At the r²SCAN+U level, RbCaTiF6 [Imma] shows a formation energy from the elements of -3.73 eV/atom.
At the r²SCAN+U level, VPO4 [Cc] shows an electron effective mass m_n* (density of states) of 14 m_e, an effective DOS N_c (T = 300 K) of 1.3e+21 cm^-3, a spacing of the two lowest conduction bands in the spin channel of the CBM of 0.00 eV, a ΔE from CBM to opposite-spin CBM of 1.22 eV, a hole effective mass m_h* of 3.2 m_e and a density of states effective mass of holes of 3.0 m_e.
At the r2SCAN level, rhombohedral In [#166] shows an average Bader volume per In atom of 26.3 Å³.
At the r2SCAN level, hexagonal Nb4CuS8 [#194] shows a formation energy from the elements of -1.17 eV/atom.
At the r2SCAN level, monoclinic PdMgTe [#5] shows a d_NN(Mg–Pd) of 2.68 angstrom and a d_NN(Pd–Te) of 2.71 angstrom.
According to r2SCAN, Na3In3OsO8 [R-3m] has a μ_0M_s of 0.12 T.
According to r2SCAN, tetragonal UGeSe [#139] has a free-carrier plasma frequency of 1.59 eV, a square root of the mean-square Fermi velocity of 1.59 ×10⁵ m/s, a ρ_0 × λ of 33.0 ×10⁻¹⁶ Ω m², a lowest plasma frequency ω_p of 0.97 eV, a maximum Drude plasma frequency of 1.83 eV and a product of resistivity and electron mean free path along the most favourable axis of 24.3 ×10⁻¹⁶ Ω m².
According to HSE06, YScCr2O6 [R3] has a size of the largest magnetic moment inside any chromium atomic sphere of 2.44 μ_B.
According to r2SCAN, rhombohedral AmRaO3 [#167] has an E(VB) − E(VB−1) in the spin channel of the valence-band maximum of 0.00 eV.
At the r²SCAN with spin–orbit coupling level, hexagonal Ni5Co [#187] shows an orbital contribution to the Co magnetic moment with spins oriented along the c axis of 0.067 μ_B and a m_orb(Co) for M ∥ a of 0.066 μ_B.
At the r²SCAN+rVV10 level, rhombohedral Y4N3 [#166] shows an interstitial electron count per f.u. of 0.65.
At the r2SCAN level, tetragonal Pt7YSb2P2 [#139] shows an electronic density of states at the Fermi level N(E_F) of 0.31 per eV per atom.
At the r2SCAN level, CaPtGe [Imm2] shows an elastic stiffness constant C11 of 184 GPa, an elastic stiffness constant C12 of 53.4 GPa, an elastic stiffness constant C13 of 102 GPa, an elastic stiffness constant C22 of 123 GPa, an elastic stiffness constant C23 of 54.1 GPa and an elastic stiffness constant C33 of 164 GPa.
At the r2SCAN level, YMg4Ag5 [P4/mmm] shows a d_NN(Mg–Ag) of 2.86 angstrom and a d_NN(Y–Ag) of 3.13 angstrom.
According to r2SCAN, orthorhombic Al5Ag5Ba2 [#47] has a d_NN(Ag–Al) of 2.75 angstrom, a closest Ag–Ag contact distance of 2.93 angstrom and a d_NN(Ba–Ag) of 3.25 angstrom.
At the r²SCAN+rVV10 level, monoclinic ZnPb2Cl6 [#15] shows a d_NN(Zn–Cl) of 2.24 angstrom and a d_NN(Pb–Cl) of 2.83 angstrom.